Calculated properties

formula  space group  case  theory  remark  result
TaMo15  Pm-3m  neutral Mo vacancy (site 2 of 4), 32-atom cell  vdW-DF3-opt1  -  DOS near EF (about ±0.4 eV) 0.638 states/eV per atom
Ta2V3Ni  R-3m  Nb replacing Ta, 1 in 8  HSE06  -  DOS near EF (about ±0.4 eV) 0.808 states/eV per atom
Ti2NbIn  P4/mmm  neutral antisite In on the Nb sublattice, 32-atom cell  HSE03  -  DOS near EF (about ±0.4 eV) 0.773 states/eV per atom
Sc2IrPd3Si4  C222  Ni replacing Pd (4-fold site), 1 in 9  PBEsol  -  DOS near EF (about ±0.4 eV) 0.445 states/eV per atom
Fe6Al2B  P-62m  -  HSE06  -  DOS near EF (about ±0.4 eV) 0.293 states/eV per atom; spin polarisation near the Fermi level -54.20 %; largest single-site spin moment (m_max) 2.816 μB
Cr3GeC  Cmcm  -  GAM  -  DOS near EF (about ±0.4 eV) 0.988 states/eV per atom; spin polarisation near the Fermi level 32.66 %; largest single-site spin moment (m_max) 1.358 μB
PdNi2Si2  P4/mbm  -  PBEsol  -  DOS near EF (about ±0.4 eV) 0.183 states/eV per atom; Hill shear modulus 73.43 GPa; polycrystalline Young's modulus (Hill) 197.0 GPa; stiffness matrix element C11 330.4 GPa; stiffness matrix element C12 150.4 GPa; stiffness matrix element C13 161.4 GPa
HfMoCr4  F-43m  Na replacing Hf, 1 in 4  HSE06  -  DOS near EF (about ±0.4 eV) 0.478 states/eV per atom
Ba2Pt6GaGe  R-3m  -  TM  -  DOS near EF (about ±0.4 eV) 0.394 states/eV per atom
Sc2InS  R-3m  Br replacing S, 1 in 7  r2SCAN+D3(BJ)  -  DOS near EF (about ±0.4 eV) 0.455 states/eV per atom
HfZnGa2  P4/mmm  neutral Hf vacancy, 32-atom cell  PBEsol  -  DOS near EF (about ±0.4 eV) 0.300 states/eV per atom
HfZr4Se7Te3  P3m1  Br substituting for Se (site 7 of 7), 1 in 21  LDA  -  DOS near EF (about ±0.4 eV) 0.314 states/eV per atom
Sr2Pt3AuGe4  P-4m2  neutral Pt vacancy (4-fold site), 30-atom cell  r²SCAN  -  DOS near EF (about ±0.4 eV) 0.413 states/eV per atom
Sr2IrGa2  C2/m  neutral Ga vacancy (9-fold site), 30-atom cell  r2SCAN+SOC  -  DOS near EF (about ±0.4 eV) 0.636 states/eV per atom
Mg2Ir3Zn6  C2/m  -  MS1  -  DOS near EF (about ±0.4 eV) 0.390 states/eV per atom
Au4In3Sn2Sb  P3m1  neutral antisite Au on the In sublattice (site 1 of 3), 30-atom cell  r2SCAN-L  -  DOS near EF (about ±0.4 eV) 0.394 states/eV per atom
Nb5Cu4Si4  I4/m  Pd replacing Cu, 1 in 12  PBEsol  -  DOS near EF (about ±0.4 eV) 0.362 states/eV per atom
Ru2BiO6  P-31m  neutral O vacancy, 27-atom cell  optPBE-vdW  -  DOS near EF (about ±0.4 eV) 0.716 states/eV per atom
Y5InAl4  P4/mmm  neutral Al vacancy (site 1 of 2), 40-atom cell  LDA  -  DOS near EF (about ±0.4 eV) 0.535 states/eV per atom
TiMo3S6Se2  Pmm2  -  LDA  -  DOS near EF (about ±0.4 eV) 0.374 states/eV per atom
MgPt2  I4_1/amd  neutral antisite Pt on the Mg sublattice, 24-atom cell  r2SCAN+SOC  -  DOS near EF (about ±0.4 eV) 0.536 states/eV per atom
Au5Ag6Ga  C2/m  -  r2SCAN+D3(BJ)  -  DOS near EF (about ±0.4 eV) 0.274 states/eV per atom
Hf2ZrVSe8  P2/m  Ti replacing Hf (site 1 of 2), 1 in 4  rVV10  -  DOS near EF (about ±0.4 eV) 0.293 states/eV per atom; spin polarisation near the Fermi level 53.95 %; total magnetic moment per cell 2.156 μB; largest single-site spin moment (m_max) 1.204 μB
AuSnSb  Pbca  -  PBEsol  -  DOS near EF (about ±0.4 eV) 0.309 states/eV per atom
MgCuIn4  I4/mcm  -  TM  -  DOS near EF (about ±0.4 eV) 0.304 states/eV per atom
SrScPt2In  I-4m2  neutral Sc vacancy, 25-atom cell  r2SCAN+SOC  -  DOS near EF (about ±0.4 eV) 0.558 states/eV per atom
Ta2V3Mo  R-3m  Cr replacing vanadium, 1 in 12  r2SCAN+rVV10  doubtful: the average over energy may be far from the value at the Fermi level itself, and can even change the other way  DOS near EF (about ±0.4 eV) 0.536 states/eV per atom
Y2Pd3Ga4Al  P-4m2  neutral antisite Al on the Ga sublattice (site 1 of 3), 30-atom cell  BLYP  -  DOS near EF (about ±0.4 eV) 0.513 states/eV per atom
Zr5P2Se4  C2/m  neutral Se vacancy (3-fold site), 33-atom cell  HSE12s  -  DOS near EF (about ±0.4 eV) 0.339 states/eV per atom
A15 Ta3Sn  -  Ca replacing Sn, 1 in 8  r²SCAN  -  DOS near EF (about ±0.4 eV) 0.887 states/eV per atom
Zr5TaGe4  P4/m  Sb substituting for Ge, 1 in 12  optB88-vdW  -  DOS near EF (about ±0.4 eV) 0.626 states/eV per atom
Au  C2/m  (110) surface, 9.9 Å film  HISS+SOC  -  DOS near EF (about ±0.4 eV) 0.266 states/eV per atom